First-principles data

## tetragonal AlCoPtTa [P4mm, #99]
MS-B86bl results
ΔE_f: -0.67 eV/atom